Simulation summary

Within HSE, C_{N}-C_{N} in sinoite (N2OSi2) (charge 0, spin 1, about C1 symmetry, nucleus: O with 2 Si at 1.62 Å, 2.77 Å from the atom with the most spin) is found to have an oxygen-17 hyperfine interaction tensor eigenvalue closest to zero of -10.6 MHz, an intermediate-magnitude principal value of the ¹⁷O hyperfine tensor of -13.0 MHz, a largest-magnitude principal value of the ¹⁷O hyperfine tensor of -15.4 MHz and a core-polarization contribution to the ¹⁷O isotropic hyperfine coupling constant of 1.48 MHz.

F on O's site next to a vacancy of Mg in MgO (Fm-3m) (charge +2, spin 3/2, about C2v symmetry, nucleus: O with 6 Mg at 2.04 to 2.14 Å, 2.95 Å from the atom with the most spin, mean of 2 alike) was studied in HSE (remark: HSE06, which gave the structure, may spread the hole too far), where its oxygen-17 hyperfine interaction tensor eigenvalue closest to zero equals 1.20 MHz, its intermediate-magnitude principal value of the ¹⁷O hyperfine tensor equals 1.22 MHz, its largest-magnitude principal value of the ¹⁷O hyperfine tensor equals -4.16 MHz and its core-polarization contribution to the ¹⁷O isotropic hyperfine coupling constant equals 1.43 MHz.

Within HSE, Au_{Ge} in rutile GeO2 (charge 0, spin 1/2, about C2h symmetry, nucleus: O with 2 Ge at 1.86 Å and 1 Au at 1.98 Å, 1.98 Å from the atom with the most spin, mean of 2 alike) is found to have an oxygen-17 hyperfine interaction tensor eigenvalue closest to zero of -33.5 MHz, an intermediate-magnitude principal value of the ¹⁷O hyperfine tensor of -34.0 MHz, a largest-magnitude principal value of the ¹⁷O hyperfine tensor of -56.9 MHz and a core-polarization contribution to the ¹⁷O isotropic hyperfine coupling constant of 5.52 MHz.

Within HSE, Hf_{La}-N_{O} in hexagonal La2O3 (charge +1, spin 1/2, on the O site with 6 La at a mean 2.73 Å, about C1 symmetry, nucleus: O with 1 Hf at 2.12 Å and 3 La at 2.47 to 2.58 Å, 2.63 Å from the atom with the most spin) (remark: this charge is never the stable one) is found to have an oxygen-17 hyperfine interaction tensor eigenvalue closest to zero of -9.27 MHz, an intermediate-magnitude principal value of the ¹⁷O hyperfine tensor of -9.40 MHz, a largest-magnitude principal value of the ¹⁷O hyperfine tensor of -47.5 MHz and a core-polarization contribution to the ¹⁷O isotropic hyperfine coupling constant of 10.7 MHz.

Within HSE, N_{O}-Si_{Zr} in monoclinic O2Zr (charge 0, spin 1/2, on the O site with 4 Zr at a mean 2.21 Å, about C1 symmetry, nucleus: O with 3 Zr at 2.07 to 2.17 Å, 2.41 Å from the atom with the most spin) (remark: this charge is never the stable one) is found to have an oxygen-17 hyperfine interaction tensor eigenvalue closest to zero of -23.3 MHz, an intermediate-magnitude principal value of the ¹⁷O hyperfine tensor of -23.6 MHz, a largest-magnitude principal value of the ¹⁷O hyperfine tensor of -91.6 MHz and a core-polarization contribution to the ¹⁷O isotropic hyperfine coupling constant of 19.1 MHz.

Within HSE, Ga_{Al}-Mg_{Al} in θ-Al2O3 (No. 12) (charge +1, spin 1, on the Al site with 4 O at a mean 1.77 Å and the Al site with 6 O at a mean 1.93 Å, about C1 symmetry, nucleus: O with 3 Al at 1.77 to 1.87 Å, 5.03 Å from the atom with the most spin) is found to have an oxygen-17 hyperfine interaction tensor eigenvalue closest to zero of 0.00 MHz, an intermediate-magnitude principal value of the ¹⁷O hyperfine tensor of 0.02 MHz, a largest-magnitude principal value of the ¹⁷O hyperfine tensor of -16.1 MHz and a core-polarization contribution to the ¹⁷O isotropic hyperfine coupling constant of 4.32 MHz.

In_{Sn}-In_{Sn} in cassiterite (O2Sn) (charge -1, spin 1/2, about Cs symmetry, nucleus: O with 1 Sn at 2.12 Å and 2 In at 2.21 to 2.25 Å, with the most spin) was studied in HSE, where its oxygen-17 hyperfine interaction tensor eigenvalue closest to zero equals 81.8 MHz, its intermediate-magnitude principal value of the ¹⁷O hyperfine tensor equals 83.2 MHz, its largest-magnitude principal value of the ¹⁷O hyperfine tensor equals -315 MHz and its core-polarization contribution to the ¹⁷O isotropic hyperfine coupling constant equals 114 MHz.

Rh_{Ga} in GaInO4Zn (No. 10) (Ga and Zn ordered in rows, charge 0, spin 1, about Cs symmetry, nucleus: O with 2 Zn at 1.96 to 1.97 Å, 1 Rh at 2.02 Å and 1 Ga at 2.08 Å, 2.02 Å from the atom with the most spin) was studied in HSE, where its oxygen-17 hyperfine interaction tensor eigenvalue closest to zero equals -14.1 MHz, its intermediate-magnitude principal value of the ¹⁷O hyperfine tensor equals -30.9 MHz, its largest-magnitude principal value of the ¹⁷O hyperfine tensor equals -44.1 MHz and its core-polarization contribution to the ¹⁷O isotropic hyperfine coupling constant equals 12.4 MHz.

F on O's site next to Y on Zr's site in HfZrO4 (Pc) (polar orthorhombic phase, Hf and Zr in alternate (001) planes, charge +1, spin 1/2, on the O site with 1 Hf and 2 Zr at a mean 2.11 Å, about C1 symmetry, nucleus: O with 2 Hf at 2.09 to 2.13 Å and 1 Zr at 2.19 Å, 2.7 Å from the atom with the most spin) was studied in HSE (remark: a lower, rearranged state exists), where its oxygen-17 hyperfine interaction tensor eigenvalue closest to zero equals 0.20 MHz, its intermediate-magnitude principal value of the ¹⁷O hyperfine tensor equals 0.42 MHz, its largest-magnitude principal value of the ¹⁷O hyperfine tensor equals -22.9 MHz and its core-polarization contribution to the ¹⁷O isotropic hyperfine coupling constant equals 6.46 MHz.

Within HSE, C_{O}-F_{O} in ferroelectric orthorhombic HfO2 (charge +2, spin 1/2, on the O site with 3 Hf at a mean 2.10 Å and the O site with 3 Hf at a mean 2.10 Å, about C1 symmetry, nucleus: O with 1 C at 1.43 Å and 2 Hf at 2.06 to 2.19 Å, 1.43 Å from the atom with the most spin) (remark: the electron may be partly the host's own) is found to have an oxygen-17 hyperfine interaction tensor eigenvalue closest to zero of 5.23 MHz, an intermediate-magnitude principal value of the ¹⁷O hyperfine tensor of 6.67 MHz, a largest-magnitude principal value of the ¹⁷O hyperfine tensor of -63.3 MHz and a core-polarization contribution to the ¹⁷O isotropic hyperfine coupling constant of 18.4 MHz.

Al on Si's site next to interstitial K in alpha-quartz SiO2 (P3221) (charge +1, spin 1/2, about C1 symmetry, nucleus: O with 2 Si at 1.61 to 1.63 Å, 4.84 Å from the atom with the most spin) was studied in HSE (remark: HSE06, which gave the structure, may spread the hole too far), where its oxygen-17 hyperfine interaction tensor eigenvalue closest to zero equals -4.03 MHz, its intermediate-magnitude principal value of the ¹⁷O hyperfine tensor equals -4.19 MHz, its largest-magnitude principal value of the ¹⁷O hyperfine tensor equals -11.9 MHz and its core-polarization contribution to the ¹⁷O isotropic hyperfine coupling constant equals 1.95 MHz.

K_{Ga} in beta-Ga2O3 (charge +1, spin 3/2, on the Ga site with 4 O at a mean 1.84 Å, about C1 symmetry, nucleus: O with 2 Ga at 1.87 to 1.94 Å and 1 K at 2.35 Å, 3.84 Å from the atom with the most spin) was studied in HSE (remark: a lower, rearranged state exists), where its oxygen-17 hyperfine interaction tensor eigenvalue closest to zero equals 13.3 MHz, its intermediate-magnitude principal value of the ¹⁷O hyperfine tensor equals 14.0 MHz, its largest-magnitude principal value of the ¹⁷O hyperfine tensor equals -101 MHz and its core-polarization contribution to the ¹⁷O isotropic hyperfine coupling constant equals 32.5 MHz.

Within HSE, F_{O}-La_{Zr} in O4SiZr (No. 141) (charge +1, spin 1/2, about C1 symmetry, nucleus: O with 1 Si at 1.65 Å and 1 Zr at 2.11 Å, with the most spin) (remark: the defect's images may have set the spin's place) is found to have an oxygen-17 hyperfine interaction tensor eigenvalue closest to zero of 30.9 MHz, an intermediate-magnitude principal value of the ¹⁷O hyperfine tensor of 31.9 MHz, a largest-magnitude principal value of the ¹⁷O hyperfine tensor of -238 MHz and a core-polarization contribution to the ¹⁷O isotropic hyperfine coupling constant of 76.0 MHz.

Mo_{Ti} in tetragonal O3SrTi (charge +1, spin 1/2, about C1 symmetry, nucleus: O with 1 Ti at 1.93 Å, 1 Mo at 2.00 Å and 2 Sr at 2.70 to 2.76 Å, 2.0 Å from the atom with the most spin) was studied in HSE (remark: some of the distortion may be the host's own), where its oxygen-17 hyperfine interaction tensor eigenvalue closest to zero equals 6.06 MHz, its intermediate-magnitude principal value of the ¹⁷O hyperfine tensor equals 7.37 MHz, its largest-magnitude principal value of the ¹⁷O hyperfine tensor equals -11.2 MHz and its core-polarization contribution to the ¹⁷O isotropic hyperfine coupling constant equals 3.67 MHz.

N_{O}-N_{O} in anatase O2Ti (charge +1, spin 1/2, about Cs symmetry, nucleus: O with 3 Ti at 1.92 to 1.99 Å, 2.9 Å from the atom with the most spin, mean of 2 alike) was studied in HSE (remark: this charge is never the stable one), where its oxygen-17 hyperfine interaction tensor eigenvalue closest to zero equals -0.29 MHz, its intermediate-magnitude principal value of the ¹⁷O hyperfine tensor equals -0.46 MHz, its largest-magnitude principal value of the ¹⁷O hyperfine tensor equals -8.13 MHz and its core-polarization contribution to the ¹⁷O isotropic hyperfine coupling constant equals 1.67 MHz.

Ti on In's site next to interstitial O in bixbyite In2O3 (Ia-3) (charge +2, spin 1/2, on the In site with 6 O at a mean 2.19 Å, about C1 symmetry, nucleus: O with 1 Ti at 1.92 Å and 3 In at 2.23 to 2.36 Å, 2.46 Å from the atom with the most spin) was studied in HSE, where its oxygen-17 hyperfine interaction tensor eigenvalue closest to zero equals 4.82 MHz, its intermediate-magnitude principal value of the ¹⁷O hyperfine tensor equals 5.95 MHz, its largest-magnitude principal value of the ¹⁷O hyperfine tensor equals -11.0 MHz and its core-polarization contribution to the ¹⁷O isotropic hyperfine coupling constant equals 4.64 MHz.

Within HSE, Ca on Y's site next to Ca on Y's site in cubic Y2O3 (Ia-3) (charge -1, spin 1/2, on the Y site with 6 O at a mean 2.28 Å and the Y site with 6 O at a mean 2.28 Å, about C1 symmetry, nucleus: O with 4 Y at 2.25 to 2.37 Å, 2.89 Å from the atom with the most spin) (remark: this charge is never the stable one) is found to have an oxygen-17 hyperfine interaction tensor eigenvalue closest to zero of -0.71 MHz, an intermediate-magnitude principal value of the ¹⁷O hyperfine tensor of -0.87 MHz, a largest-magnitude principal value of the ¹⁷O hyperfine tensor of -29.7 MHz and a core-polarization contribution to the ¹⁷O isotropic hyperfine coupling constant of 8.14 MHz.